Q: What does rev-vdW-DF2//r²SCAN+rVV10 give for the reaction C4H11Si* + H* → C4H10 + H2Si* at a full inhibitor layer of butylsilane (bound by SiH3(nBu) + H* → SiC4H11* + H2; 2.7 per nm²) on a-Al2O3 with a surface OH coverage of 7.2 per nm² (cell footprint 1.11 nm²) (remark: r2SCAN+rVV10 missed its lab check on layers' densities and losses; one patch of a glass that a learned potential made; the slab has a lower form)?
A: The activation barrier is 1.67 eV, the reaction energy (to the adsorbed products) is -0.53 eV, the reaction energy (to the separated products) is 0.04 eV and the desorption energy of the gaseous product is 0.58 eV.

Task: estimate the ωB97M-V//r²SCAN+rVV10 result for the ligand transfer F* + SiCl2(CH3)2 → Cl* + SiFCl(CH3)2, which hands Cl to a top Zn atom (originally bonded to 5 F) on ZnF2(110) (1.65 nm² cell) (remark: r2SCAN+rVV10 missed its lab check on barriers).
Answer: activation barrier (from the adsorbed state) 0.83 eV, transition-state energy (relative to the separated reactants) -0.23 eV, reverse barrier (from the adsorbed products) 0.77 eV and overall barrier (largest rise from any state to a later one, desorption included) 0.83 eV

Q: What does RPBE//r²SCAN+rVV10 give for the reaction O-Hf(NEtMe)3* + H2Se → O-Hf(NEtMe)2(SeH)* + HNEtMe (co-reactant's ligand exchange; following O-H* + Hf(NEtMe)4 → O-Hf(NEtMe)3* + HNEtMe; the grafted Hf is bonded to one O and one OH of the surface) on hydroxylated α-cristobalite SiO2(101) with 4.9 single silanols per nm² (cell cross-section 1.63 nm² parallel to the surface) (remark: r2SCAN+rVV10 missed its lab check on barriers; a lower path may exist)?
A: The activation barrier (from the adsorbed state) is 0.50 eV and the transition-state energy (relative to the separated reactants) is 0.66 eV.

Task: estimate the HSE06-D3(BJ)//r²SCAN+rVV10 result for the reaction Ge2H6(g) → Ge2H5* + H* (dissociative adsorption) at two neighbouring atoms of a step's edge (bare Si and bare Si) on Si(001)-(2×1) with SB steps lacking rebonded edge atoms and H passivation away from the reaction site (cell cross-section 4.73 nm² parallel to the surface) (remark: r2SCAN+rVV10 missed its lab check on barriers; a barrierless path may exist; a spin crossing wasn't calculated).
Answer: activation barrier (from the adsorbed state) 0.12 eV, transition-state energy (relative to the separated reactants) -0.45 eV, reverse barrier 2.40 eV and overall barrier (largest rise from any state to a later one) 0.12 eV

Task: estimate the optB88-vdW//r²SCAN+rVV10 result for the reaction PH2(tBu) → C4H10P* + H* (by P-H scission, with the H going to the surface's N, opening one of the surface's Si-N bonds; PH2(tBu) = (tert-butyl)phosphine) on a-Si3N4 with an areal density of 4.3 per nm² for NH2 and 4.3 per nm² for NH (cell footprint 1.16 nm²) (remark: r2SCAN+rVV10 missed its lab check on barriers; its edge-sharing tetrahedra may be unusually reactive; one patch of a glass that a learned potential made; the slab has a lower form).
Answer: activation barrier (from the adsorbed state) 1.74 eV and transition-state energy (relative to the separated reactants) 1.10 eV

Q: What does HSE06-D3(BJ)//r²SCAN+rVV10 give for the reaction O-H* + Hf(NEtMe)4 → O-Hf(NEtMe)3* + HNEtMe (Hf(NEtMe)4 = tetrakis(ethylmethylamido)hafnium) at a full inhibitor layer of bis(dimethylamino)dimethylsilane (bound by SiMe2(NMe2)2 + H* → SiC4H12N* + C2H7N; 1.7 per nm²), less one molecule per cell, on amorphous HfO2 with 6.7 OH per nm² (1.19 nm² cell) (remark: not checked against measurements; crowded by its periodic images; one patch of a glass that a learned potential made; other bonds change too)?
A: The activation barrier (from the adsorbed state) is 0.13 eV.

Q: What does r²SCAN+rVV10 give for the reaction CH3* + H* → CH4(g) (recombinative desorption) at the two atoms of the upper terrace's last dimer (Si-CH3 and Ge-H) on otherwise adsorbate-free Si(001)-(2×1) slab containing rebonded SB steps (cell cross-section 4.73 nm² parallel to the surface) (remark: this method missed its lab check on barriers; a structure isn't fully relaxed; the steps were kept buckled, though a level form with spins is lower in some methods)?
A: The activation barrier is 2.49 eV and the reverse barrier (from the adsorbed products) is 1.13 eV.

Q: What does RPBE//r²SCAN+rVV10 give for the reaction GeH3* → GeH* + H2(g) (elimination from an adsorbed fragment; the group's H leaves with one of its own H atoms) at the two atoms of one dimer (Ge-GeH3 and Ge-H) on hydrogen-passivated (2×1) reconstruction of the germanium (001) surface, outside the reaction site (cell cross-section 2.56 nm² parallel to the surface) (remark: not checked against measurements; a higher saddle may lie on the way; the surface rearranged as it relaxed)?
A: The activation barrier is 1.66 eV and the reverse barrier (from the adsorbed products) is 0.46 eV.

Task: estimate the rev-vdW-DF2//r²SCAN+rVV10 result for the reaction C2H5* + H* → C2H6(g) (recombinative desorption) at two bonded surface atoms (Ga-C2H5 and N-H) on otherwise clean GaN(11-20) (1.14 nm² cell) (remark: r2SCAN+rVV10 missed its lab check on barriers).
Answer: activation barrier 2.02 eV and reverse barrier (from the adsorbed products) 1.49 eV

Q: What does rev-vdW-DF2//r²SCAN+rVV10 give for the reaction SiHCl3(g) → SiHCl2* + Cl* (dissociative adsorption; SiHCl2 goes to the C atom and Cl to the Si atom) at the two atoms of one dimer (bare Si and bare C) on hydrogen-passivated (2×1) reconstruction of the silicon (001) surface, outside the reaction site (cell cross-section 2.36 nm² parallel to the surface) (remark: r2SCAN+rVV10 missed its lab check on barriers)?
A: The activation barrier (from the adsorbed state) is 0.24 eV, the transition-state energy (relative to the separated reactants) is -0.16 eV, the reverse barrier is 2.21 eV and the overall barrier (largest rise from any state to a later one) is 0.24 eV.

Q: What does rev-vdW-DF2//r²SCAN+rVV10 give for the reaction N-H* + RuCpEt(CO)2 → N-Ru(C5H5)(CO)2* + C2H6 (RuCpEt(CO)2 = dicarbonyl(cyclopentadienyl)(ethyl)ruthenium) on NH2/NH3-terminated AlN(0001), with NH2 on 3/4 and NH3 on 1/4 of the topmost Al atoms (cell footprint 1.00 nm²) (remark: r2SCAN+rVV10 missed its lab check on barriers; a lower path may exist; the polar slab has an unscreened field)?
A: The activation barrier (from the adsorbed state) is 2.80 eV and the transition-state energy (relative to the separated reactants) is 2.27 eV.

Task: estimate the RPBE//r²SCAN+rVV10 result for the etch step *Rh + *F → RhF(g) (the Rh is an adatom, and takes F from the terrace) on Rh(111) with 1.0 F per nm² on its terrace (0.99 nm² cell) (remark: not checked against measurements; its electronic state is in doubt; r2SCAN+rVV10's magnetism here may be an artefact; the saddle may be that of another motion).
Answer: activation barrier 0.02 eV and reverse barrier (from the adsorbed products) 0.19 eV

Task: estimate the optB88-vdW//r²SCAN+rVV10 result for the reaction hexyne → C6H9* + H* (by C-H scission, on the surface's metal atoms; hexyne = 3-hexyne) on bare TiN(100) (1.16 nm² cell) (remark: r2SCAN+rVV10 missed its lab check on barriers).
Answer: activation barrier (from the adsorbed state) 1.23 eV and transition-state energy (relative to the separated reactants) 0.28 eV